According to r2SCAN+rVV10, a single Au adatom at an A step (with a square microfacet) of Mg(0001) (remark: the adatom is metastable, as it's lower once it enters or rearranges the surface) has a first-neighbor distance to Mg at the foot of the step of 2.60 Å and an absolute value of the Hirshfeld magnetic moment at the step's foot of 0.00 μ_B.
At the r2SCAN level, an O atom (bonded to 5 Zn; to 4 Zn without the defect; 3.57 Å from the defect) at interstitial H (charge -1; as a hydroxyl; nearest metals Zn at 2.0 Å, Zn at 2.3 Å, Zn at 2.5 Å, Zn at 2.5 Å and Zn at 2.8 Å) in amorphous In-Zn oxide (In:Zn = 1:5) (remark: such values missed their lab check; a learned potential made the glass; it may ionize in a larger cell; metals trap two of the electrons, and in HSE06 such forms are almost never as stable as charge +1) shows a ¹⁷O quadrupole coupling C_Q (eQV_zz/h) of 2.71 MHz and a η (EFG) of 0.74.
At the RPBE//r2SCAN+rVV10 level, the reaction N (adatom) + As (top layer) → N (top layer) + As (adatom) (an adatom's exchange into the top layer) on clean GaAs(110) (1.35 nm² cell) (remark: not checked against measurements) shows a reverse reaction barrier, largest minimum-to-saddle-point rise of 1.41 eV.
According to r2SCAN+rVV10, a gain peak (mostly the C-H stretch of CH2 bonded to C and N) in the infrared difference spectrum (after less before, reacting groups only, field normal to the surface, 20 cm-1 line width) of the step O-H* + Hf(NEt2)4 → O-Hf(NEt2)3* + HNEt2 on alpha-cristobalite SiO₂ (101) surface carrying 4.9 × 10¹⁴ single silanols/cm² (1.6 nm² supercell) (remark: such values missed their lab check in r2SCAN+rVV10; the product may have lower forms) has a band position (harmonic approximation) of 2923 cm^-1.
At the LDA level, antipolar orthorhombic (Pbca) ZrO2 with Al on 6.25% of the cation sites and H on 3.12% of the anion sites (stress-free, one quasi-random Zr30Al2O62H2 cell) (remark: not checked against measurements) shows a shortest cell edge in the pseudocubic setting of 4.968 Å, an intermediate pseudocubic lattice parameter of 4.994 Å and a pseudocubic long-axis length of 5.177 Å.
At the r2SCAN level, cubic Al₃Sc (space group Pm3̄m, cubic) (L1_2 structure, equibiaxial tension in the (110) plane with equal in-plane strains, free along the normal) shows an average biaxial true stress at 12% equibiaxial strain of 14.5 GPa.
At the r2SCAN level, an O atom (bonded to 1 In and 2 Ga; 3.61 Å from the defect) at an O vacancy holding two H (charge +2; as one H on metal and a hydroxyl; the missing O was bonded to 1 In, 1 Ga and 1 Zn; nearest metals Zn at 1.9 Å, Ga at 2.1 Å, In at 2.9 Å, Ga at 3.3 Å and Ga at 3.3 Å) in amorphous In-Ga-Zn oxide (In:Ga:Zn = 1:2:1) (remark: not checked against measurements; a learned potential made the glass; without the cell's charged background, about 0.2 eV higher per unit of positive charge; with the core hole its sign may differ) shows an O 1s binding energy shift in the initial-state approximation, relative to the O mean in the pristine film of 0.20 eV and an O 1s binding energy shift in the initial-state approximation, relative to the same atom without the defect of -0.08 eV.
According to r2SCAN+rVV10//rev-vdW-DF2, SiH₃CH₃ on the Ni-terminated (100) surface of δ-Ni₂Si (axes b < a < c) bearing 5.7 Cl atoms per nm² (1.05 nm² surface supercell) (remark: the same calculation in rev-vdW-DF2 missed its lab check on clean surfaces) has an adsorption energy ΔE_ads (exothermic negative) of -1.79 eV.
At the RPBE level, regular Ge–Ge bond near the Ge(001)/GeO₂ interface (1.1 Å into the Ge from interface 1, total charge 0, reaction: Ge-Ge + HCl → Ge-Cl + H-Ge) (remark: one path at one site in one model; may include a change elsewhere in the stack; an end point may not be fully relaxed; not checked against measurements) shows an activation energy of the forward reaction of 1.71 eV.
According to LAK on r2SCAN geometries, bulk AlSb (F-43m) in which 3.12% of the aluminum sites are occupied by zinc (impurity density 5.4×10²⁰ cm⁻³) (non-SOC calculation, ordered array of charge-neutral dopants, undoped r2SCAN+rVV10 cell parameters) (remark: the same calculation in HSE06 missed its lab check) has a hole conductivity effective mass of 0.423 mₑ and an unscreened plasma energy ħω_p of 1.32 eV.
At the r2SCAN with HSE06 band edges level, a Mn-for-Zn substitution (MnZn) in cubic ordered Mg₀.₁₂₅Zn₀.₈₇₅Se (space group F4̄3m, cubic) (ordered alloy, 4b site with 4 Se nearest neighbors at an average distance of 2.47 Å, chemical potentials set to those of the pure elements) (remark: not checked against measurements) shows a formation energy with the Fermi level at midgap of -0.24 eV and a defect charge state q (EF at midgap) of 0.00 e.
According to r2SCAN, an O atom (bonded to 3 In and 1 Zn at 2.03 to 2.21 Å) in amorphous In-Ga-Zn-O (In:Ga:Zn = 10:1:1) (no defects, quench #7) (remark: such values missed their lab check; a learned potential made the glass) has a ¹⁷O quadrupole coupling C_Q (eQV_zz/h) of 2.09 MHz and a η (EFG) of 0.74.
According to r2SCAN on HSE06 geometries, the Au–Bi complex (AuSi–BiSi) in diamond cubic Si (space group Fd3̄m, cubic) (charge -1, spin 1/2, about C1 symmetry, nucleus: Bi with 3 Si at 2.62 Å and 1 Au at 2.78 Å, part of the defect, 3.81 Å from the atom with the most spin) has an atomic spin population (Voronoi partitioning) of 0.005 electrons.
At the r2SCAN + transition-state theory with a kT/h prefactor level, an O vacancy close to the SiO₂/GaN interface for the two polar orientations of GaN (3.0 Å into the amorphous SiO2 from interface 1, the Ga face, (0001), of GaN against SiO2, total charge 0, reaction: Si-Si + H2O → Si-OH + H-Si) (remark: one path at one site in one model; may include a change elsewhere in the stack; not checked against measurements) shows a log10 of the ZPE-corrected forward rate constant in s⁻¹ at 125 °C of 2.3, a log10 of the ZPE-corrected forward rate constant in s⁻¹ at 400 °C of 6.8, a log10(k_rev/s⁻¹) with zero-point energy correction at 125 °C of -8.8 and a log10(k_rev/s⁻¹) with zero-point energy correction at 400 °C of 0.3.
At the DD-PBE0 on HSE06 geometries level, the Be–S complex (BeSi–SC) in 4H-CSi (space group P6₃mc, hexagonal) (4H polytype, charge +1, spin 1/2, on the hexagonal site of Si and the quasi-cubic site of C, about C1 symmetry, nucleus: Si with 4 C at 1.87 to 1.90 Å, 1.87 Å from the atom with the most spin) (remark: the isotropic part lacks core polarization) shows an A_iso(²⁹Si) of 22.5 MHz and a ²⁹Si anisotropic hyperfine parameter b (with A∥ = a + 2b) of -1.48 MHz.
According to optB88-vdW//rev-vdW-DF2, the reaction (MeCp)* + O* → cyclo[C(CH₂)CHCHCHCH]* + OH* on Ir(100) (remark: the same calculation in rev-vdW-DF2 missed its lab check; the barrier may be too low, as DFT didn't follow the whole path) has a reaction barrier referenced to the separately adsorbed reactants of 0.68 eV.